Relaxed structures from a DFT study of interstitial O near the interface of amorphous SiO2 on monolayer MoS2

They can include metastable forms and reference structures, such as a clean host or a free molecule. Learned potentials proposed many of the starting structures, and made any amorphous part.

A periodic cell (H16Mo32O173S64Si82, charge -2), relaxed in HSE06+D3(BJ):
367
Lattice="12.6898 10.9897 0 -12.6898 10.9897 0 0 0 22.2049" pbc="T T T"
S 0.62 5.725 1.405
S -1.036 2.978 1.549
S 2.137 2.959 1.53
S -5.809 5.676 1.505
S 3.731 5.665 1.531
S -7.377 8.426 1.527
S -4.188 8.412 1.516
S -1.032 8.41 1.518
S 5.335 8.42 1.512
S 8.511 8.426 1.518
S -12.132 11.195 1.532
S -8.971 11.188 1.529
S -5.791 11.168 1.516
S -2.61 11.157 1.513
S 0.565 11.172 1.516
S 3.74 11.18 1.513
S 6.909 11.161 1.514
S 10.082 11.157 1.509
S -7.366 13.916 1.52
S -4.189 13.91 1.518
S -1.021 13.918 1.519
S 2.146 13.93 1.524
S 5.31 13.931 1.52
S 8.468 13.906 1.506
S -5.765 16.655 1.512
S -2.59 16.658 1.533
S 0.565 16.672 1.535
S 3.721 16.672 1.53
S -1.022 19.412 1.533
S -2.57 5.632 1.567
S 2.178 8.428 1.553
S 2.151 19.424 1.571
Mo -4.266 4.726 3.048
Mo -5.776 7.497 3.047
Mo 0.573 7.472 3.048
Mo 6.928 7.501 3.043
Mo -4.204 10.242 3.048
Mo -1.018 10.252 3.05
Mo 5.324 10.256 3.049
Mo 6.893 12.995 3.048
Mo 10.021 12.979 3.044
Mo 0.557 2.034 3.062
Mo 2.09 4.814 3.071
Mo 5.345 4.752 3.054
Mo -0.836 4.867 3.083
Mo -2.609 7.501 3.058
Mo 3.759 7.502 3.055
Mo 8.496 10.243 3.055
Mo -10.548 10.277 3.078
Mo -7.379 10.268 3.058
Mo 2.158 10.278 3.058
Mo 11.667 10.259 3.062
Mo -8.949 13.02 3.061
Mo -5.778 12.999 3.055
Mo -2.608 12.991 3.052
Mo 0.565 13.001 3.054
Mo 3.733 13.008 3.053
Mo -4.183 15.741 3.057
Mo -1.019 15.749 3.064
Mo 2.145 15.754 3.073
Mo 5.31 15.765 3.063
Mo -2.607 18.493 3.063
Mo 0.555 18.499 3.077
Mo 3.73 18.494 3.072
S 2.145 2.945 4.609
S -1.055 2.96 4.567
S -2.61 5.634 4.564
S -5.792 5.679 4.605
S 3.747 5.672 4.592
S -7.355 8.42 4.569
S -4.193 8.409 4.588
S -1.022 8.421 4.591
S 2.163 8.43 4.583
S 5.344 8.413 4.568
S 8.491 8.415 4.589
S -2.62 11.149 4.572
S -12.137 11.201 4.606
S -8.959 11.198 4.599
S -5.782 11.168 4.59
S 0.562 11.169 4.592
S 3.743 11.183 4.589
S 6.903 11.166 4.588
S 10.07 11.164 4.582
S -7.361 13.92 4.595
S -4.188 13.907 4.594
S -1.02 13.915 4.576
S 2.149 13.912 4.597
S 5.315 13.919 4.592
S 8.47 13.905 4.585
S -5.766 16.663 4.59
S -2.61 16.658 4.598
S 0.555 16.665 4.614
S 3.731 16.666 4.61
S -1.029 19.419 4.605
S 2.145 19.425 4.61
S 0.584 5.749 4.661
O 0.578 5.904 6.147
H 10.936 12.142 6.436
H -7.794 9 6.624
H 4.811 8.975 6.654
H -0.783 6.517 7.093
O -1.561 12.374 7.102
H -0.891 17.58 7.091
O -8.078 9.577 7.343
O 4.553 9.595 7.345
H -1.749 11.485 7.406
O 11.087 12.245 7.378
O 9.605 8.953 7.622
H -2.505 19.168 7.647
O -1.711 3.939 7.704
O -1.542 6.613 7.714
H -2.442 8.237 7.654
O -2.978 9.048 7.723
O -1.692 14.936 7.701
O -1.572 17.598 7.767
O 0.652 2.692 7.912
O 0.658 13.698 7.918
O -5.477 9.832 7.978
O 7.16 9.793 7.963
Si -0.972 13.533 8.039
Si -0.981 2.553 8.071
Si -7.014 10.087 8.425
Si 5.636 10.076 8.424
Si -1.796 5.284 8.6
Si -1.81 16.247 8.643
Si -4.253 9.048 8.7
Si 8.406 9.037 8.677
O -7.342 11.641 8.727
O 5.329 11.633 8.733
O -9.555 13.108 8.864
O 3.13 13.118 8.872
O -4.699 7.562 9.147
Si 1.576 2.316 9.192
O -3.288 5.364 9.227
O 7.984 7.567 9.215
Si 1.575 13.302 9.202
O -3.298 16.341 9.254
O -6.006 5.36 9.501
Si -8.1 12.807 9.517
Si 4.589 12.808 9.523
O -7.16 14.107 9.473
O 5.535 14.102 9.469
O -6.008 16.346 9.53
O -1.261 13.196 9.619
O -1.221 2.27 9.675
O -0.66 5.146 9.75
O 0.975 0.904 9.783
Si -4.605 6.105 9.794
O -7.167 9.276 9.814
O 5.491 9.267 9.813
O 0.958 11.882 9.76
O -0.661 16.114 9.773
Si -4.615 17.093 9.836
O 8.791 9.869 10.005
O -3.921 9.833 10.074
O 1.358 3.465 10.336
O 4.112 5.135 10.294
Si -7.112 15.474 10.315
Si 5.59 15.478 10.299
O 4.116 16.118 10.276
O 1.693 6.047 10.449
O -1.463 10.722 10.418
O 11.239 10.751 10.447
Si -0.512 12.026 10.45
O 1.333 14.431 10.36
O 1.699 17.016 10.444
Si -0.498 1.063 10.465
Si 0.615 4.863 10.674
Si 0.619 15.842 10.704
O 3.72 18.618 10.739
O 3.712 7.63 10.786
Si -8.12 8.933 11.042
Si -2.972 10.677 11.022
Si 9.713 10.704 10.986
Si 3.165 6.166 11.075
Si 4.556 8.941 11.057
O -3.545 12.201 11.133
O 9.127 12.222 11.107
O -8.26 12.514 11.104
O 4.416 12.528 11.11
Si 3.18 17.158 11.058
O -9.187 10.115 11.307
O 3.49 10.128 11.313
O -4.529 6.051 11.416
O -4.524 17.017 11.454
O -6.791 15.317 11.905
O 5.908 15.333 11.89
O -0.195 1.443 12.016
O -2.09 5.97 11.995
O -0.218 12.421 11.993
O -2.082 16.941 12.023
Si -8.905 11.471 12.141
Si 3.767 11.485 12.145
O -3.491 3.648 12.195
O -3.477 14.615 12.21
O 0.217 4.969 12.266
O -7.164 8.75 12.343
O 0.228 15.963 12.291
Si -3.495 5.271 12.364
O 5.526 8.782 12.35
O -5.652 13.113 12.444
Si -4.033 13.104 12.383
O 7.037 13.127 12.443
Si 8.658 13.122 12.364
Si -3.485 16.236 12.396
O -2.956 10.05 12.522
O 0.794 10.04 12.527
O 9.682 10.054 12.481
O 0.8 21.032 12.537
O 3.125 5.9 12.684
O -10.277 12.097 12.698
O 2.387 12.111 12.691
O 3.15 16.909 12.668
O -0.125 7.586 12.754
O -0.122 18.577 12.772
Si -0.76 6.106 12.889
Si -11.806 11.627 12.898
Si 0.863 11.624 12.889
Si -0.754 17.099 12.918
Si -6.577 14.264 13.099
Si 6.118 14.284 13.09
O -7.874 11.055 13.324
O 4.79 11.077 13.335
Si 0.733 8.735 13.472
Si -6.867 9.803 13.538
Si 5.808 9.833 13.549
O -5.35 10.318 13.549
Si 0.74 19.732 13.484
O 7.318 10.359 13.572
O 2.236 8.167 13.72
O -3.561 12.285 13.719
O 9.138 12.297 13.695
O 4.728 13.766 13.746
O 2.244 19.161 13.721
Si -3.792 10.668 13.776
Si 8.888 10.683 13.753
O -7.966 13.746 13.757
O -3.762 5.582 13.917
O -3.746 16.533 13.95
Si 2.817 17.679 14.048
Si 2.807 6.686 14.057
O 0.482 0.849 14.437
O -1.224 5.963 14.438
O 0.44 11.839 14.421
O -5.752 14.874 14.362
O 6.933 14.901 14.356
O -1.217 16.958 14.466
O 4.192 6.798 14.9
O -7.132 9.064 14.935
O 5.537 9.091 14.943
O 0.1 9.25 14.886
O 1.659 16.943 14.934
O 4.186 17.781 14.914
O 0.113 20.243 14.9
O 1.665 5.969 14.977
Si -2.722 6.02 15.065
O 9.421 10.048 15.123
Si -2.716 17.007 15.093
O -3.272 10.05 15.154
O 2.894 3.815 15.288
Si -8.549 13.816 15.272
Si 4.148 13.822 15.261
O 2.882 14.785 15.274
O -3.288 7.453 15.536
O -3.301 18.443 15.534
Si -12.348 10.71 15.583
Si 0.334 10.703 15.568
Si -7.827 7.929 15.838
Si 4.855 7.934 15.829
O -9.033 12.373 15.793
O 3.689 12.371 15.785
Si -5.848 14.641 15.963
Si 6.843 14.663 15.955
Si 1.866 15.767 16.032
Si 1.881 4.785 16.065
Si 9.287 8.896 16.24
O -2.699 4.98 16.297
Si -3.405 8.885 16.26
O -7.414 14.399 16.271
O 5.274 14.42 16.266
O -2.682 15.987 16.34
O -10.974 10.682 16.419
O 1.732 10.684 16.363
O -5.024 13.313 16.42
O 7.673 13.336 16.404
O 0.587 3.906 16.529
O -0.829 11.168 16.536
O 11.843 11.185 16.519
O 0.575 14.888 16.506
O -8.975 8.643 16.721
O 3.701 8.626 16.722
O -5.238 4.902 16.819
O -5.231 15.873 16.818
O -6.708 7.361 16.876
O 5.987 7.371 16.856
O 7.884 9.134 17.041
Si -9.95 11.79 16.986
Si 2.748 11.783 16.955
O -4.812 9.118 17.05
O -2.153 19.924 17.238
O -2.159 8.93 17.261
O 2.516 5.396 17.43
O 2.498 16.391 17.388
Si -3.755 4.892 17.52
Si -3.761 15.866 17.541
O -3.001 12.079 17.567
O 9.673 12.08 17.569
O 1.927 1.978 17.72
O 1.937 12.967 17.686
Si -4.248 13.05 17.829
Si 8.44 13.073 17.819
Si 0.678 3 17.898
Si -5.965 8.368 17.934
Si 6.721 8.383 17.909
Si -1.458 11.786 17.878
Si 11.223 11.795 17.868
Si 0.683 13.983 17.875
O -9.003 11.006 18.026
O 3.665 10.997 18.018
Si -8.792 9.405 18.14
Si 3.887 9.398 18.134
O -0.662 2.167 18.227
O -0.648 13.149 18.227
O -3.642 3.501 18.328
O -3.643 14.471 18.338
O -3.421 6.118 18.481
O -7.203 9.259 18.535
O 5.483 9.272 18.515
O -3.462 17.081 18.526
O 0.016 19.477 18.648
O 0.021 8.495 18.651
Si -1.496 9.062 18.725
Si -1.497 20.055 18.706
H 6.873 11.767 18.786
H -5.931 11.857 18.755
O 7.426 12.53 18.949
Si 2.139 5.222 19.011
O -1.387 10.661 19.047
O 11.301 10.662 19.031
O -5.235 12.478 18.965
Si 2.15 16.215 18.98
O 1.033 4.022 19.099
O -9.936 8.81 19.106
O 2.759 8.794 19.113
O 1.066 14.996 19.074
O -5.195 7.784 19.218
O 7.475 7.801 19.206
O 1.487 6.566 19.598
Si 1.32 8.17 19.584
O 1.51 17.555 19.568
Si 1.324 19.157 19.572
Si -3.744 7.186 19.657
O -2.513 8.263 19.71
H 3.995 15.133 19.681
Si -3.762 18.2 19.653
O -2.528 19.262 19.681
O 3.506 4.856 19.784
O 3.485 15.926 19.834
H 3.516 4.888 20.742
O 0.911 8.787 21.002
O 0.909 19.749 21
O -3.974 6.492 21.071
O -3.861 17.588 21.126
H -4.682 17.224 21.462
H -3.267 6.261 21.686
H 1.481 8.675 21.774
H 1.497 19.661 21.76
